Simulation summary

Compound; Space group; Case; Method; Remark; Result
non-crystalline In–Ga–Zn oxide with [In]:[Ga]:[Zn] = 2:1:2; -; "Zn atom (bonded to 4 O; 3.07 Å from the defect) at interstitial H (charge -1; as H on metal; nearest metals In at 1.9 Å, In at 2.0 Å, Zn at 3.1 Å, Zn at 3.3 Å and Zn at 3.5 Å)"; r2SCAN; "not checked against measurements; a learned potential made the glass; usually not the lowest form at this charge; includes a lasting rearrangement of the glass; without the cell's charged background, about 0.2 eV higher per unit of positive charge; with the core hole its sign may differ"; "initial-state Zn 1s core-level binding energy shift relative to the Zn average in the defect-free film -0.15 eV; initial-state ΔBE(Zn 1s) vs. the same atom without the defect 0.30 eV"
low-cristobalite SiO₂ (101) facet terminated by single silanols at 4.9/nm²; -; "surface O atom (bonded to Si, and to Hf of the adsorbate; 0.3 Å below the adsorbate-free surface's top heavy atom) beside the adsorbed product of the step O-Hf(NEt2)3* + H2O → O-Hf(NEt2)2(OH)* + HNEt2 (earlier: Hf(NEt2)4 binds at O-H and loses NEt2 as HNEt2), adsorbed at an areal density of 0.61/nm²"; r²SCAN on r²SCAN+rVV10 geometries; the product may have lower forms; "atoms-in-molecules (AIM) charge on O in the ground state -1.49 e; final-state Bader charge of O, including the core-hole charge -0.84 e"
(213̄2) twin boundary of AlB₂-structured TiB₂; -; -; r2SCAN; not checked against measurements; "separation work with plain, relaxed crystal surfaces as the final state 3.97 J/m2; ideal work of cleavage of the bulk crystal on the GB planes 7.59 J/m2"
gas-phase oxidative addition MoHCp(CO)2 + SiH4 → MoH2(SiH3)Cp(CO)2; -; -; ωB97M-V//ωB97X-D3(BJ); "this method missed its lab check on transition metals' reaction enthalpies; the bond is only partly broken in the product"; "molar reaction enthalpy ΔrH at T = 298 K -142.1 kJ mol⁻¹; reaction Gibbs energy ΔrG at 100 °C and 1 bar -84.5 kJ mol⁻¹; reaction Gibbs energy ΔrG at 200 °C and 1 bar -69.0 kJ mol⁻¹; reaction Gibbs energy ΔrG at 300 °C and 1 bar -53.8 kJ mol⁻¹; reaction Gibbs energy ΔrG at 400 °C and 1 bar -38.8 kJ mol⁻¹"
Cu; -; carbon interstitial migration, path: the lowest for long-range travel; RPBE; -; E_mig 1.05 eV
GaN; -; silver dopant on a gallium site (Ag_Ga), total spin moment of 2 μB in the 0 charge state and 1 μB in the -1 charge state; HSE06; such values missed their lab check; "luminescence band width at 0 K for capture of an electron by the defect with charge 0 0.36 eV; spectral width of the emission at T = 0 K (h⁺ capture, initial q = -1) 0.34 eV"
underdense amorphous InGaZnO₄ of density 5.53 g/cm³; -; "O atom (bonded to 1 In and 2 Zn; 3.53 Å from the defect) at an O vacancy (charge 0; the missing O was bonded to 1 Ga and 3 Zn; nearest metals Zn at 1.7 Å, Ga at 1.8 Å, Zn at 2.2 Å, Zn at 3.3 Å and Zn at 3.5 Å)"; HSE06 on r²SCAN geometries; "such values missed their lab check; a learned potential made the glass"; ¹⁷O QCC (C_Q) 3.76 MHz
monoclinic Ga₂O₃; -; hydrogen-iron pair (Hᵢ–Fe_Ga), charge +1, at a 6-fold site of Ga, Cs symmetry, local vibrational mode: the 3rd highest of 3, a bend or wag of H across its bond to O; r2SCAN; -; "harm. freq. 1330 cm⁻¹; wavenumber ν̃ in the harmonic approximation for ²H on the defect's H site 961 cm⁻¹; harmonic LVM frequency with one ¹⁶O located 1.06 Å from the defect H replaced by ¹⁸O 1328 cm⁻¹"
GaAs; F4̄3m, #216; under [111] uniaxial compressive stress; r2SCAN; -; "volumetric strain (expansion positive) under 0.8% compressive strain -0.5 %; volumetric strain (expansion positive) under 2% compressive strain -1.3 %; volumetric strain (expansion positive) under 4% compressive strain -2.5 %; volumetric strain (expansion positive) under 6% compressive strain -3.6 %; volumetric strain (expansion positive) under 8% compressive strain -4.8 %; volumetric strain (expansion positive) under 10% compressive strain -5.8 %"
SiH(NMe2)3 adsorbed on bare TiN(100); -; 0.86 intact molecules per nm²; rev-vdW-DF2; -; shortest bond length between an H atom of the adsorbate and an Ti atom of the surface 1.87 angstrom
non-crystalline In–Ga–Zn oxide with [In]:[Ga]:[Zn] = 1:1:2; -; "In atom (bonded to 6 O; 3.52 Å from the defect) at an O vacancy holding one H (charge -1; as H on metal; the missing O was bonded to 2 In and 2 Zn; nearest metals Zn at 1.6 Å, In at 1.9 Å, Zn at 2.3 Å, In at 2.8 Å and Zn at 3.5 Å)"; r2SCAN; "such values missed their lab check, which had only other elements; a learned potential made the glass; metals trap two of the electrons, and in HSE06 such forms are almost never as stable as charge +1; the sign means little, as η is near 1"; "¹¹⁵In NMR quadrupolar coupling parameter C_Q 172 MHz; quadrupolar asymmetry 0.99"
F⁺ loss from the rearranged gas-phase CFBrI₂⁺ ion to give CBrI₂; -; -; ωB97M-V//ωB97X-D3(BJ); not checked against measurements; ΔE of dissociation at 0 K 12.47 eV